formula	theory	remark	electron barrier [eV]	hole barrier [eV]
tetragonal Nb5Te4(110)/cubic LaN(100)	r2SCAN+rVV10 with HSE06 band edges	this method failed a lab check: a barrier's change between two metals on one substrate	-0.57	1.21